Calculated properties

crystal & system & theory & remark & result \\
\hline
pristine p(2×2)-reconstructed Si(100) with buckled dimers & C atom (bonded to O and W; C-O 1.14 Å, C-W 2.10 Å; one of 2 alike) of intact adsorbed W(CO)6, adsorbate coverage of 0.85 per nm² & HSE06 ΔSCF on r²SCAN+rVV10 geometries & its lab check passed, but had no case like this; at best metastable, as a reacted form is lower; less sure, as electrons probably drifted into a level that the hole pulls down & C 1s XPS binding energy referred to the vacuum level of the surface before adsorption and calibrated to a single measured peak 292.81 eV \\
amorphous SiO$_2$ with 4.1 OH groups/nm² & C atom (in C7H20NSi, which has no bond to the surface; bonded to 3 H and C; one of 2 alike) of reacted SiMe3(NEt2) (turned into C7H20NSi (with H from the slab, with no bond to the surface)), adsorbate coverage of 0.69 per nm² & HSE06 ΔSCF on r²SCAN+rVV10 geometries & its lab check passed, but had no case like this; one small patch, and a learned potential made the glass; the surface is metastable, as it has a lower form; other products may be lower & C 1s XPS binding energy referred to the vacuum level of the surface before adsorption and calibrated to a single measured peak 291.07 eV \\
gaseous 1-dimethylamino-2-propanol (Hdmap) & C atom (bonded to 3 H and C), one molecule in free space & HSE06 ΔSCF on r²SCAN+rVV10 geometries & - & C 1s core-electron binding energy (CEBE) relative to vacuum after calibration to a single measured line 290.47 eV; ΔBE(C 1s) vs. gas-phase CH$_4$ (reference C bonded to 4 H) -0.37 eV \\
clean (010)-oriented NiSi surface (Pnma convention, b shorter than a and c) & C atom (bonded to 3 H and N; one of 2 alike) of intact adsorbed SiMe3(NMe2), adsorbate coverage of 0.89 per nm² & PBEsol ΔSCF on r²SCAN+rVV10 geometries & its lab check passed, but had no case like this; the thin slab distorts; the surface is metastable, as it has a lower form & C 1s BE (vs. E$_F$, one-point calibration to experiment) 285.85 eV \\
bare Co(0001) & C atom (in C6H5S; bonded to H and 2 C, and to Co of the surface; C-C 1.43 to 1.44 Å, C-surface Co 2.04 Å; one of 2 alike) of reacted PhSH (split into C6H5S (on Co) and H (on Co)), coverage 1.19 per nm² & PBEsol ΔSCF on r²SCAN+rVV10 geometries & its lab check passed, but had no case like this; other products may be lower & C 1s BE (vs. E$_F$, one-point calibration to experiment) 284.38 eV \\
bare W(110) & C atom (bonded to H and 2 C, and to W of the surface; one of 2 alike) of intact adsorbed PhSH, coverage 0.88 per nm² & RPBE ΔSCF on r²SCAN+rVV10 geometries & its lab check passed, but had no case like this; at best metastable, as a reacted form is lower & C 1s BE (vs. E$_F$, one-point calibration to experiment) 283.97 eV \\
uncovered (0001) face of ruthenium & C atom (bonded to 3 H and N; one of 3 alike) of intact adsorbed NMe3, adsorbate coverage of 0.99 per nm² & PBEsol ΔSCF on r²SCAN+rVV10 geometries & its lab check passed, but had no case like this & C 1s BE (vs. E$_F$, one-point calibration to experiment) 285.39 eV \\
uncovered (110) face of molybdenum & C atom (bonded to 3 H and N; one of 2 alike) of intact adsorbed SiMe3(NMe2), adsorbate coverage of 0.89 per nm² & PBEsol ΔSCF on r²SCAN+rVV10 geometries & its lab check passed, but had no case like this; at best metastable, as a reacted form is lower & C 1s BE (vs. E$_F$, one-point calibration to experiment) 285.75 eV \\
β-Si$_3$N$_4$ (0001) with surface densities of 6.0 nm⁻² for NH$_2$ and 6.0 nm⁻² for NH & C atom (in C5H7O2, which has no bond to the surface; bonded to 3 H and C; one of 2 alike) of reacted acetylacetone (enol) (split into C5H7O2 (with no bond to the surface) and H (on N)), adsorbate coverage of 0.67 per nm² & HSE06 ΔSCF on r²SCAN+rVV10 geometries & its lab check passed, but had no case like this; other products may be lower & C 1s XPS binding energy referred to the vacuum level of the surface before adsorption and calibrated to a single measured peak 288.95 eV \\
amorphous InGaZnO4 with 6.9 OH per nm² & C atom (in C2H5Zn; bonded to 3 H and C) of the adsorbed product of the step O-H* + ZnEt2 → O-ZnEt* + C2H6, coverage 0.86 per nm² & r²SCAN ΔSCF on r²SCAN+rVV10 geometries & its lab check passed, but had no case like this; one small patch, and a learned potential made the glass; the surface is metastable, as it has a lower form; the product may have lower forms & C 1s XPS binding energy referred to the vacuum level of the surface before adsorption and calibrated to a single measured peak 289.40 eV \\
bare (-111) surface of monoclinic HfO$_2$ & C atom (in C2H6N; bonded to 3 H and N; one of 2 alike) of the adsorbed product of the step HfCp(NMe2)3 → Hf(C5H5)(NMe2)2* + NMe2*, adsorbate coverage of 0.76 per nm² & r²SCAN ΔSCF on r²SCAN+rVV10 geometries & its lab check passed, but had no case like this; the product may have lower forms & C 1s XPS binding energy referred to the vacuum level of the surface before adsorption and calibrated to a single measured peak 289.95 eV \\
(2×2) phase of fcc-site O on Ir(111) at 1/4 ML coverage & C atom (in C3H5O; bonded to 2 H and 2 C) of reacted EtCOOH (split into C3H5O (on Ir and O) and OH (on Ir)), adsorbate coverage of 0.98 per nm² & RPBE ΔSCF on r²SCAN+rVV10 geometries & its lab check passed, but had no case like this; other products may be lower & C 1s BE (vs. E$_F$, one-point calibration to experiment) 284.73 eV \\